HSE06 gives Nb3HfC2N2 (Pmmm, No. 47) a calculated VBM–CBM gap of 0.00 eV.

HSE06 gives VIr2Rh intermetallic (P4/mmm, No. 123) ((110) plane strained biaxially by +2%) a calculated VBM–CBM gap of 0.00 eV.

PBEsol gives Pt4Sb (I4/m) (remark: without LO-TO splitting) a highest-frequency Γ mode without LO–TO splitting of 156 1/cm.

evGW@r2SCAN gives InGaAl2N4 (indium gallium aluminum nitride) (C2/m, No. 12) (at 5 gigapascals) a calculated direct band gap of 3.909 eV.

PBEsol predicts that K2GaYO4 (P2/m) has a G_VRH of 49.31 GPa, a VRH-averaged elastic modulus E of 126.7 GPa, a νH of 0.285, a polycrystalline longitudinal sound velocity of 6.052 km s⁻¹ and a speed of sound (shear waves, polycrystal) of 3.320 km s⁻¹.

PBEsol predicts that TiGe3O8 (C2/m, No. 12) (remark: without LO-TO splitting) has a highest-frequency Γ mode without LO–TO splitting of 805 1/cm.

PBEsol predicts that Mg2CdZnSe4 (magnesium cadmium zinc selenide) (Amm2, No. 38) has a minimum optical phonon frequency ω_min at the Γ point (imaginary modes negative) of 36.41 1/cm, an ε∞ (isotropic average) of 5.997 and a zero-frequency electronic refractive index (directional average) of 2.449.

r²SCAN gives Co2Al3 intermetallic (P-3m1, No. 164) a minimum optical phonon frequency ω_min at the Γ point (imaginary modes negative) of 207.2 1/cm.